Calculated properties

With r2SCAN+rVV10, we obtain for PuTlGeS₄ (No. 2) a computed direct gap Eg^dir of 0.81 eV and a computed energy gap including spin-orbit interaction of 0.61 eV.

With r2SCAN+rVV10, we obtain for C₉H₇BrCuN₃O₂ (No. 2) a N 2p orbital occupancy per atom of 3.0, a VBM-referenced center of mass of the occupied N 2p partial DOS of -6.17 eV, a H 1s orbital occupancy per atom of 0.6, a VBM-referenced center of mass of the occupied H 1s partial DOS of -7.80 eV, a Br 4p orbital occupancy per atom of 5.6 and a VBM-referenced center of mass of the occupied Br 4p partial DOS of -3.49 eV.

Calculations on Ce3ReN6 (Cmc21) with r²SCAN yield a nearest-neighbour bond length d(Re–N) of 1.81 angstrom and a nearest-neighbour bond length d(Ce–N) of 2.25 angstrom.

With r²SCAN, we obtain for Co₃Pr₂Ge₅ (No. 72) a volume per atom of 17.1 Å3/atom.

Calculations on TlPbI3 (Cmcm) with r2SCAN+rVV10 yield an electron effective mass along a of 0.19 mₑ, an electron effective mass along b of 0.43 mₑ and an effective electron mass in the c direction of 1.4 mₑ.

Calculations on BeKPO₄ (No. 33) with r2SCAN+SOC yield a VB spin splitting of 0.00 meV and a conduction-band spin splitting of 0.00 meV.

Calculations on Al₆CuFe₅ (No. 65) with r²SCAN yield a μ0M of 0.24 T and a spin polarization at the Fermi level of 14 %.

With r2SCAN+U+rVV10, we obtain for CsScVBr6 (P312) an effective mass of electrons of 18.00 mₑ.

Calculations on LaRuGa (C2/m) with r²SCAN yield a spectral reflectance R(λ) at 450 nm of 47 %, a spectral reflectance R(λ) at 550 nm of 49 %, a spectral reflectance R(λ) at 633 nm of 49 % and a spectral reflectance R(λ) at 650 nm of 49 %.

Calculations on Rb2PdMoS4 (Fddd) with r2SCAN+SOC yield a VB spin splitting of 0.00 meV, a spin-splitting parameter α of the valence band of 0.00 eV Å, a conduction-band spin splitting of 0.00 meV and a spin-splitting parameter α of the conduction band of 0.00 eV Å.

With r2SCAN+U, we obtain for NpRb₂O₂F₄ (No. 12) a mean Bader basin volume V_Bader of Rb of 25.1 Å^3, a mean Bader basin volume V_Bader of Np of 14.4 Å^3, a mean Bader basin volume V_Bader of O of 16.4 Å^3 and a mean Bader basin volume V_Bader of F of 15.9 Å^3.

Calculations on Ga₂CoMg₈ (No. 12) with r²SCAN yield a net spin moment of 0.00 μB per atom.